the gas-phase reaction SiEt4 → SiEt3 + Et
functional: a collision-limit estimate on CCSD(T)//PBE0-D3(BJ)
remark: not checked against measurements
log10 of an upper bound on the high-pressure rate constant in s⁻¹ at 200 °C: -19.7
log10 of an upper bound on the high-pressure rate constant in s⁻¹ at 300 °C: -12.6
log10 of an upper bound on the high-pressure rate constant in s⁻¹ at 400 °C: -7.6

Si, Ga_{Si}–B_{Si} complex, ground-state structure at each charge state q
functional: DFT-r2SCAN
remark: the pair may not be bound
(-/2-) thermodynamic transition level above the valence band edge: 0.29 eV
pressure coefficient of the (-1/-2) charge transition level with respect to the valence band edge: -7 meV/GPa
pressure coefficient of EC − ε(-1/-2): -11 meV/GPa

CH3C(O)OOH + Si(OH)(GeH3)(SiH3)2 reaction yielding CH3COOH + Si(OH)(SiH3)2(OGeH3) in water, purely implicit solvation in pure water, undissociated molecules at 1 M
functional: ωB97M-V/SMD//B3LYP-D4
remark: checked against only a few measurements
Gibbs free energy of reaction at 25 °C: -447.8 kJ mol⁻¹
electronic energy of reaction: -452.1 kJ mol⁻¹

[HfF6]²⁻ dianion in the aqueous phase, S = 0 state in an octahedral environment
functional: ωB97M-V/SMD//B3LYP-D4 with no outer waters
q_IAO(Hf): 1.85 e
mean IAO ligand charge ⟨q(F)⟩: -0.64 e

a-Si3N4 with 4.3 NH2/nm² and 4.3 NH/nm², reaction PhCOOH → C7H5O2* + H* (by O-H scission, opening one of the surface's Si-N bonds; PhCOOH = benzoic acid), cell footprint 1.16 nm², gas pressure set to 10 Pa
functional: transition-state theory on HSE06-D3(BJ)//r2SCAN+rVV10
remark: r2SCAN+rVV10 missed its lab check on sticking probabilities; its edge-sharing tetrahedra may be unusually reactive; one patch of a glass that a learned potential made; the product can fall back, so it assumes a further step that takes 1 s; the saddle covers only part of the step; the slab has a lower form; with estimated vibrations
base-10 logarithm of the per-site net rate in s⁻¹ at 150 °C, assuming no competing reactions: 0.3
base-10 logarithm of the per-site net rate in s⁻¹ at 250 °C, assuming no competing reactions: -2.2
base-10 logarithm of the per-site net rate in s⁻¹ at 350 °C, assuming no competing reactions: -4.1
base-10 logarithm of the per-site net rate in s⁻¹ at 450 °C, assuming no competing reactions: -5.5

pristine am-InGaZnO4 surface, Al atom (bonded to 3 C, and to O of the surface) of intact adsorbed AlMe3, surface concentration Γ = 0.86 nm⁻²
functional: r2SCAN+rVV10
remark: one small patch, and a learned potential made the glass; at best metastable, as a reacted form is lower
minimum Al–C bond length: 1.95 Å
largest bond length d(Al–C): 2.11 Å
aluminum–oxygen bond distance to the surface: 1.80 Å
z coordinate relative to the highest non-hydrogen atom of the slab without adsorbate: 1.1 Å

gas-phase reaction TaF4(NEt2) → TaF3(NEt2) + F
functional: PBE0-D3(BJ)
reactant Ta-F distance to the leaving group: 1.889 Å
total Mayer-Wiberg bond order to the leaving ligand: 0.76
relaxed force constant of the bond that breaks: 398 N/m
Bader charge of the leaving ligand in the reactant: -0.69 e
electronic bond dissociation energy without fragment relaxation: 669 kJ mol⁻¹

gas-phase ion-pair dissociation e⁻ + CF3OCF3 → CF3OCF2⁺ + F⁻ + e⁻, parent molecule: bis(trifluoromethyl) ether
functional: r2SCAN-D4//ωB97X-D3(BJ)
remark: not checked against measurements
thermodynamic threshold (T = 0 K): 10.09 eV